Simulation summary

ordered LuI2.5Cl0.5 [C2, no. 5] by DFT-r2SCAN → enthalpy of formation -1.71 eV per atom
intermetallic PrNi2 [Fd-3m, no. 227] by DFT-r2SCAN → enthalpy of formation -0.23 eV per atom
S19Se4Sn9W4 [P3, no. 143] by HSE06+D3 → enthalpy of formation -0.55 eV per atom
Hg3SnTe2F6 [P-3m1] by HSE06+D3 → enthalpy of formation -1.58 eV per atom